BaSrHf2O6 (Fm-3m)
functional: MS2
calculated min. direct gap: 3.870 eV

Cd5Ga3 (R-3m)
functional: GGA-PBE
remark: doubtful
DOS(E_F): 0.286 states/eV per atom

CdNSe₃ (C2/m)
functional: DFT-LDA
average volume per atom: 20.8 Å^3/atom

CdSe (P6₃mc), with the lattice vectors of CdS
functional: GGA-PBE
CBM effective mass: 0.08 m_e
observed: unstrained CdSe (phase not stated): electron mass 0.13 m_e (300 K, zincblende and wurtzite not distinguished)

CaZrO2I2 (P4mm), at 2 GPa
functional: DFT-LDA
average volume per atom: 19.9 Å^3/atom

dolomite-type BaB2TiO6 (R-3), +3% uniaxial strain along [0001]
functional: SevenNet-0 (machine-learned potential)
energy relative to the unstrained structure: 2.116 meV per atom
uniaxial stress (tension positive): 1.795 GPa

Ta4AsBr (P4mm)
functional: MACE-MPA-0 (machine-learned potential)
elastic stiffness c11: 142.7 GPa
elastic stiffness c12: 33.63 GPa
elastic stiffness c13: 6.78 GPa
elastic stiffness c33: 12.48 GPa
elastic stiffness c44: -0.84 GPa

CSi₃ (P4̄m2), at 6 GPa
functional: GFN1-xTB (tight binding)
average volume per atom: 15.4 Å^3/atom

ordered HgTe₀.₂₅Se₀.₇₅ (P4̄3m), +3% (001) biaxial strain, out-of-plane dimension fixed
functional: GGA-PBEsol
average nearest-neighbour interatomic distance: 2.743 Å
smallest first-neighbour distance of selenium: 2.730 Å
distance from selenium to the furthest atom in its first coordination sphere: 2.732 Å

RbGeBrI2 (Cm), +3.6% uniaxial strain along [001], other dimensions held
functional: GGA-PBEsol
directional harmonic mean hole mass ⟨1/m_h*⟩⁻¹: 0.145 m_e
uniaxial stress (tension positive): 0.693 GPa

ordered Ta₀.₅Nb₀.₅N (Cm)
functional: WC
average volume per atom: 10.7 Å^3/atom

portlandite CaH₂O₂, +0.75% isotropic strain within the (0001) plane
functional: GW (G0W0 from LDA)
calculated band gap: 6.90 eV